Computed values

| Formula | Space group | Case | Functional | Remark | Result |
|---|---|---|---|---|---|
| FeNiB2 | P21/m | (010) surface, 7.5 Å film | DFT (r2SCAN) | doubtful | E_vac − E_F 5.14 eV |
| Hg2ZnSTe2 | #8 | - | MS-B86bl | doubtful: the k-points may have missed a band edge, or a crossing of bands | calculated gap between the highest occupied and lowest unoccupied levels 0.068 eV |
| PtAg3 | #187 | Pd incorporated on the Pt sublattice (PdPt), 1 out of 9 | DFT (r2SCAN) | - | average DOS within approximately ±0.4 eV of the Fermi level 0.320 states/eV per atom |
| IrNiCu2Ag3 | #8 | - | MACE-MPA-0 (machine-learned potential) | - | mean atomic volume 14.7 Å^3/atom |
| (010) Fe4Ni5 surface | #71 | 17.6 Å thick film | DFT (r2SCAN) | doubtful: a label or description may not fit the structure that was computed | E_vac − E_F 4.17 eV |
| NbCoSi | #189 | - | rSCAN | - | average DOS within approximately ±0.4 eV of the Fermi level 0.799 states/eV per atom |
| Ba2Nb5O9 | #123 | Ta incorporated on the Ba sublattice (TaBa), 1 out of 4 | DFT-PBEsol | - | average DOS within approximately ±0.4 eV of the Fermi level 0.222 states/eV per atom |
| (110) GdPtSi surface | #109 | 7.2 Å thick film | DFT-PBEsol | - | average DOS within approximately ±0.2 eV of the Fermi level 0.767 states/eV per atom; spin polarization ratio near the Fermi energy -4.21 %; maximum site-projected spin moment 6.995 Bohr magnetons |
| Ba4SnTe3S12 | #6 | - | DFT-PBEsol | - | density 4.585 g/cm^3; average nearest-neighbor distance 2.609 angstrom; unit cell dimension a 6.767 angstrom; b lattice parameter 6.877 angstrom; unit-cell edge length c 11.17 angstrom; conventional unit-cell parameter β 90.02 deg |
| (001) Ba3Pd2Zn4 surface | #12 | 8.8 Å thick film | hybrid DFT (HSE06) | - | calculated E_gap 0.00 eV |
| (001) RuInO4 surface | #13 | 10.4 Å thick film | hybrid DFT (HSE06) | not the ground state | calculated E_gap 1.68 eV |
| MgRhPdZn | #216 | Cd incorporated on the Mg sublattice (CdMg), 1 out of 8 | DFT (LDA) | - | average DOS within approximately ±0.4 eV of the Fermi level 0.288 states/eV per atom |